{"compound": "AlSb", "space_group": "F-43m", "system": "recoiling Al atom, bonded to 4 Sb, 144-atom cell at 0 K, kicked along [-1 -0.72 0.65], 11° from pointing at a bonded neighbour, on a line that passes 0.5 Å from the Sb atom 2.6 Å ahead", "method": "r2SCAN molecular dynamics", "remark": "not checked against measurements", "energy stored in the relaxed damage (after a recoil of 20.6 eV) [eV]": 3.84}
{"compound": "BN", "system": "B knock-on, hexagonal BN structure, bonded to 3 N, 192-atom cell at 0 K, at r2SCAN+rVV10's lattice, kicked about 3° off [10-10], 59° from pointing at a bonded neighbour, on a line that passes 0.1 Å from the N atom 2.9 Å ahead, one trajectory after a recoil of 67.5 eV", "method": "r2SCAN meta-GGA", "remark": "not checked against measurements", "energy stored in the relaxed damage [eV]": 9.34}
{"compound": "MoS₂", "system": "S knock-on, 2H polytype, bonded to 3 Mo, 150-atom cell at 0 K, at r2SCAN+rVV10's lattice, kicked along [-0.11 -0.89 1 -0.55], 104° from pointing at a bonded neighbour, on a line that passes 1.1 Å from the S atom 4.7 Å ahead, one trajectory after a recoil of 14.3 eV", "method": "r2SCAN meta-GGA", "remark": "not checked against measurements", "energy stored in the relaxed damage [eV]": 6.68}
{"compound": "InGaZnO4", "system": "recoiling O atom, layered, Ga/Zn-ordered structure, axes b < a < c, bonded to 2 Ga and 2 Zn, 182-atom cell at 0 K, kicked along [0.39 -1 -0.17], 62° from pointing at a bonded neighbour, on a line that passes 0.5 Å from the O atom 4.2 Å ahead, one trajectory after a recoil of 14.3 eV", "method": "PBEsol on r2SCAN geometries", "remark": "not checked against measurements", "energy stored in the relaxed damage [eV]": 5.50}